First-principles data

CaY2Se4 (Pnma) by r2SCAN+rVV10 → field gradient Vzz (Ca) -0.70 ×10²¹ V/m², field gradient's asymmetry (Ca) 0.89, quadrupole coupling size (Ca) 0.690 MHz, highest NQR line (Ca) 0.135 MHz
In2NiCoLa6 (P-1) by r²SCAN → field gradient Vzz (Co) -12.3 ×10²¹ V/m², field gradient's asymmetry (Co) 0.03, quadrupole coupling size (Co) 125 MHz, highest NQR line (Co) 26.8 MHz, field gradient Vzz (Ni) 5.22 ×10²¹ V/m², field gradient's asymmetry (Ni) 0.14
BaZnO2 (Pnma) by r²SCAN → field gradient Vzz (Ba) 3.87 ×10²¹ V/m², field gradient's asymmetry (Ba) 0.90, quadrupole coupling size (Ba) 22.1 MHz, highest NQR line (Ba) 12.4 MHz, field gradient Vzz (Zn) -9.69 ×10²¹ V/m², field gradient's asymmetry (Zn) 0.38
La3Si2O8F (C2/c) by r²SCAN → field gradient Vzz (Si) -0.99 ×10²¹ V/m², field gradient's asymmetry (Si) 0.21, field gradient Vzz (F) -2.08 ×10²¹ V/m², field gradient's asymmetry (F) 0.56
AlTlRb2Cl6 (P21/c) by r2SCAN+rVV10 → field gradient Vzz (Al) 0.198 ×10²¹ V/m², field gradient's asymmetry (Al) 0.77, quadrupole coupling size (Al) 0.701 MHz, highest NQR line (Al) 0.193 MHz
K4Cu3H2As4O16 (P21/c) by r2SCAN+U → field gradient Vzz (H) 1.66 ×10²¹ V/m², field gradient's asymmetry (H) 0.17, quadrupole coupling size (H) 0.115 MHz, highest NQR line (H) 0.091 MHz
PtMn2Ti3 (P4/mmm) by r²SCAN → field gradient Vzz (Mn) 1.95 ×10²¹ V/m², field gradient's asymmetry (Mn) 0.00, quadrupole coupling size (Mn) 15.5 MHz, highest NQR line (Mn) 4.66 MHz
YTeO3F (P21/m) by r²SCAN → field gradient Vzz (Y) 3.05 ×10²¹ V/m², field gradient's asymmetry (Y) 0.59, field gradient Vzz (Te) -44.0 ×10²¹ V/m², field gradient's asymmetry (Te) 0.27, field gradient Vzz (F) 3.28 ×10²¹ V/m², field gradient's asymmetry (F) 0.42
Cs2LiInP2 (Ibam) by r2SCAN+rVV10 → field gradient Vzz (Cs) -1.94 ×10²¹ V/m², field gradient's asymmetry (Cs) 0.91, quadrupole coupling size (Cs) 0.161 MHz, highest NQR line (Cs) 0.031 MHz, field gradient Vzz (Li) 0.104 ×10²¹ V/m², field gradient's asymmetry (Li) 0.63
BiNi4Sc (F-43m) by r²SCAN → field gradient Vzz (Sc) 0.00 ×10²¹ V/m², field gradient Vzz (Ni) -5.56 ×10²¹ V/m², field gradient's asymmetry (Ni) 0.00, quadrupole coupling size (Ni) 21.8 MHz, highest NQR line (Ni) 10.9 MHz, field gradient Vzz (Bi) 0.00 ×10²¹ V/m²
Zr3ZnN (Pm-3m) by r²SCAN → field gradient Vzz (Zr) -16.1 ×10²¹ V/m², field gradient's asymmetry (Zr) 0.00, quadrupole coupling size (Zr) 68.4 MHz, highest NQR line (Zr) 20.5 MHz, field gradient Vzz (Zn) 0.00 ×10²¹ V/m², field gradient Vzz (N) 0.00 ×10²¹ V/m²
CrAlS3 (Cmc21) by r2SCAN+rVV10 → field gradient Vzz (Al) 1.57 ×10²¹ V/m², field gradient's asymmetry (Al) 0.74, quadrupole coupling size (Al) 5.58 MHz, highest NQR line (Al) 1.54 MHz, field gradient Vzz (Cr) -0.77 ×10²¹ V/m², field gradient's asymmetry (Cr) 0.47
SnInRhBa (R3m) by r²SCAN → field gradient Vzz (In) 8.82 ×10²¹ V/m², field gradient's asymmetry (In) 0.00, quadrupole coupling size (In) 165 MHz, highest NQR line (In) 27.5 MHz, field gradient Vzz (Sn) 14.2 ×10²¹ V/m², field gradient's asymmetry (Sn) 0.00
Al12InMg16 (Cm) by r²SCAN → field gradient Vzz (In) 5.50 ×10²¹ V/m², field gradient's asymmetry (In) 0.14, quadrupole coupling size (In) 103 MHz, highest NQR line (In) 17.1 MHz
PdRh6Mo5 (Immm) by r²SCAN → field gradient Vzz (Pd) 2.84 ×10²¹ V/m², field gradient's asymmetry (Pd) 0.25, quadrupole coupling size (Pd) 45.4 MHz, highest NQR line (Pd) 13.4 MHz
PdIrSrSi2 (I-4m2) by r²SCAN → field gradient Vzz (Sr) -3.52 ×10²¹ V/m², field gradient's asymmetry (Sr) 0.00, quadrupole coupling size (Sr) 26.0 MHz, highest NQR line (Sr) 4.33 MHz, field gradient Vzz (Pd) 2.97 ×10²¹ V/m², field gradient's asymmetry (Pd) 0.00
NbRhO4 (C2/m) by r²SCAN → field gradient Vzz (Rh) 2.14 ×10²¹ V/m², field gradient's asymmetry (Rh) 0.13, field gradient Vzz (Nb) -2.54 ×10²¹ V/m², field gradient's asymmetry (Nb) 0.44, quadrupole coupling size (Nb) 19.6 MHz, highest NQR line (Nb) 3.22 MHz
RuSi4P4 (P1) by r²SCAN → field gradient Vzz (Ru) 2.40 ×10²¹ V/m², field gradient's asymmetry (Ru) 0.59, quadrupole coupling size (Ru) 26.7 MHz, highest NQR line (Ru) 7.56 MHz
Rb2CdFeCl6 (C2/m) by r2SCAN+U+rVV10 → field gradient Vzz (Cd) 1.57 ×10²¹ V/m², field gradient's asymmetry (Cd) 0.90
Ga2Ni3Y (P6/mmm) by r²SCAN → field gradient Vzz (Ga) -8.29 ×10²¹ V/m², field gradient's asymmetry (Ga) 0.00, quadrupole coupling size (Ga) 34.3 MHz, highest NQR line (Ga) 17.1 MHz
CaCu6Ga4 (P-6m2) by r²SCAN → field gradient Vzz (Ca) -0.72 ×10²¹ V/m², field gradient's asymmetry (Ca) 0.00, quadrupole coupling size (Ca) 0.708 MHz, highest NQR line (Ca) 0.152 MHz
V3SBr4Cl3 (Cm) by r2SCAN+U+rVV10 → field gradient Vzz (S) 0.91 ×10²¹ V/m², field gradient's asymmetry (S) 0.12, quadrupole coupling size (S) 1.52 MHz, highest NQR line (S) 0.762 MHz
C28H24Cu2N6O12 (P-1) by r2SCAN+rVV10 → field gradient Vzz (Cu) -11.2 ×10²¹ V/m², field gradient's asymmetry (Cu) 0.07, quadrupole coupling size (Cu) 59.5 MHz, highest NQR line (Cu) 29.8 MHz
C15 Ir2Y by r²SCAN → field gradient Vzz (Y) 0.00 ×10²¹ V/m²
Mn3B7O13Cl (F-43c) by r2SCAN+U → field gradient Vzz (Mn) 11.4 ×10²¹ V/m², field gradient's asymmetry (Mn) 0.00, quadrupole coupling size (Mn) 91.0 MHz, highest NQR line (Mn) 27.3 MHz, field gradient Vzz (Cl) 0.00 ×10²¹ V/m²
IrEuSr3O6 (R-3c) by r²SCAN → field gradient Vzz (Sr) -4.78 ×10²¹ V/m², field gradient's asymmetry (Sr) 0.79, quadrupole coupling size (Sr) 35.3 MHz, highest NQR line (Sr) 5.57 MHz, field gradient Vzz (O) 8.79 ×10²¹ V/m², field gradient's asymmetry (O) 0.16
La6UO12 (R-3) by r²SCAN → field gradient Vzz (La) -17.0 ×10²¹ V/m², field gradient's asymmetry (La) 0.59, quadrupole coupling size (La) 84.7 MHz, highest NQR line (La) 17.5 MHz, field gradient Vzz (U) 56.9 ×10²¹ V/m², field gradient's asymmetry (U) 0.00
ZnAg3Mg (C2/c) by r²SCAN → field gradient Vzz (Mg) 0.21 ×10²¹ V/m², field gradient's asymmetry (Mg) 0.33, quadrupole coupling size (Mg) 0.990 MHz, highest NQR line (Mg) 0.291 MHz, field gradient Vzz (Zn) 0.80 ×10²¹ V/m², field gradient's asymmetry (Zn) 0.39
AgInH2P2O8 (P21/c) by r²SCAN → field gradient Vzz (Ag) 9.24 ×10²¹ V/m², field gradient's asymmetry (Ag) 0.83, field gradient Vzz (In) -2.45 ×10²¹ V/m², field gradient's asymmetry (In) 0.32, quadrupole coupling size (In) 45.7 MHz, highest NQR line (In) 7.56 MHz
AlZnNi2 (P4/mmm) by r²SCAN → field gradient Vzz (Ni) -0.12 ×10²¹ V/m², field gradient's asymmetry (Ni) 0.00, quadrupole coupling size (Ni) 0.466 MHz, highest NQR line (Ni) 0.233 MHz, field gradient Vzz (Zn) -0.30 ×10²¹ V/m², field gradient's asymmetry (Zn) 0.00
ordered In0.5Al0.5Se (P-1) by r2SCAN+rVV10 → field gradient Vzz (In) 3.99 ×10²¹ V/m², field gradient's asymmetry (In) 0.87, quadrupole coupling size (In) 74.5 MHz, highest NQR line (In) 11.6 MHz, field gradient Vzz (Al) 0.62 ×10²¹ V/m², field gradient's asymmetry (Al) 0.94
NiMg2O3 (Immm) by r2SCAN+U → field gradient Vzz (Mg) -0.054 ×10²¹ V/m², field gradient's asymmetry (Mg) 0.95, quadrupole coupling size (Mg) 0.257 MHz, highest NQR line (Mg) 0.069 MHz, field gradient Vzz (Ni) 0.191 ×10²¹ V/m², field gradient's asymmetry (Ni) 0.74